Calculated properties

At the GGA-PBEsol level, Sr$_2$Sc$_2$O$_5$ (space group P4/mmm) shows a mean atomic volume of 14.2 Å^3/atom.

At the GGA-PBEsol level, V$_3$NbAl$_2$N$_2$ (space group P3m1) (biaxially strained by +3% in the (11$\bar{2}$0) plane) shows a mean atomic volume of 12.5 Å^3/atom.

According to MACE-MPA-0 (machine-learned potential), Ta$_2$Ag$_9$Ni (space group P4/mmm) has a mean atomic volume of 17.4 Å^3/atom.

At the r²SCAN level, AgMnS$_2$ (space group P6$_3$/mmc) (remark: doubtful: it relaxed to a cell whose proportions differ from the given one's by over 8%) shows a mean atomic volume of 20.2 Å^3/atom.

At the r²SCAN level, Ir$_2$Co (space group C2/m) shows a mean atomic volume of 13.3 Å^3/atom.

At the PET-OMat-S (machine-learned potential) level, Ti$_2$Al$_3$Ru$_3$ (space group R$\bar{3}$m) shows a mean atomic volume of 14.9 Å^3/atom.

According to TM, WS3 (space group Pm-3m) (+0.5% uniaxial strain along [111]) (remark: doubtful: the k-mesh, or the interpolation on it, may be too coarse) has a mean atomic volume of 25.4 Å^3/atom.

According to SevenNet-0+D3(BJ) (machine-learned potential), Pb$_2$HfTiO$_6$ (space group P4/mmm) has a mean atomic volume of 13.3 Å^3/atom.